With r²SCAN, we obtain for an O atom (bonded to 1 In, 2 Ga and 1 Zn; 3.20 Å from the defect) at an O vacancy holding one H (charge -1; as H on metal; the missing O was bonded to 3 In; nearest metals In at 1.6 Å, In at 2.1 Å, In at 2.2 Å, Ga at 2.9 Å and Ga at 3.5 Å) in a-InGaZnO4 model prepared by cooling at 3 K/ps (remark: such values missed their lab check; a learned potential made the glass; metals trap two of the electrons, and in HSE06 such forms are almost never as stable as charge +1) a ¹⁷O quadrupolar coupling constant C_Q of -1.69 MHz and an electric field gradient asymmetry parameter of 0.79.